Crystal  System  Functional  Remark  Result
Si (001) (2×1 phase, H-capped elsewhere)  band of the antisymmetric Si-H stretch of SiH3 bonded to Ge (2 modes per cell) at the reacting site after the step SiH3Cl(g) → SiH3* + Cl* (at neighbouring atoms of two dimers in one row (bare Ge and bare Ge)), A_cell = 2.4 nm²  PBEsol  the product may have lower forms  mean length of the stretching bonds 1.497 Å
amorphous SiO₂ surface carrying 4.1 × 10¹⁴ OH/cm²  band of the Si-H stretch of SiH3 bonded to O (the higher in wavenumber of 2 such; 2 modes per cell) at the reacting site after the step O-H* + SiH3(NiPr2) → O-SiH3* + HNiPr2, A_cell = 1.5 nm²  PBEsol  one small patch, and a learned potential made the glass; the product may have lower forms  mean length of the stretching bonds 1.491 Å
AlN(0001) with H₂O on one quarter of the topmost Al atoms and OH on all the others  band of the Al-O stretch of OH bonded to Al (mixed with the motion of the slab's own bonds; 8 modes per cell), A_cell = 1.0 nm²  PBEsol  the slab has an unscreened polarization field  mean length of the stretching bonds 1.777 Å
β-Si₃N₄(0001) covered with NH₂ (6.0 nm⁻²) and NH (6.0 nm⁻²)  band of the antisymmetric Mo-Cl stretch of Cl bonded to Mo (mixed with the skeletal bend at Mo bonded to four Cl and N; one mode per cell) at the reacting site before the step N-MoCl4* + NH3 → N-MoCl3(NH2)* + HCl (earlier: MoCl5 binds at N-H and loses Cl as HCl; one surface proton had also moved), A_cell = 1.5 nm²  rev-vdW-DF2  -  mean length of the stretching bonds 2.346 Å
hydroxylated α-Al2O3(0001), with 15.3 bridging OH per nm²  band of the O-H stretch of hydrogen-bonded OH bonded to two Al (one mode per cell) at the reacting site before the step O-H* + SiMe3Cl → O-SiMe3* + HCl, 1.4 nm² cell  rev-vdW-DF2  -  mean length of the stretching bonds 0.986 Å
otherwise H-covered Ge(110)  band of the Ge-H stretch of GeH bonded to two Ge (one mode per cell) at the reacting site after the step GeH3* → GeH* + H2(g) (at two bonded surface atoms (Ge-GeH3 and Ge-H)), 1.4 nm² cell  rev-vdW-DF2  the product may have lower forms  mean length of the stretching bonds 1.604 Å
fluorinated monoclinic HfO2(-111), with 18.3 F per nm²  band of the antisymmetric Hf-F stretch of F bonded to three Hf (mixed with the Hf-F stretch of F bonded to two Hf; 3 modes per cell), A_cell = 1.3 nm²  r²SCAN+rVV10  -  mean length of the stretching bonds 2.175 Å; Cartesian force constant between the bond's two atoms (along the bond) 6.4 eV/Å²; share of the named motion in the band 50 %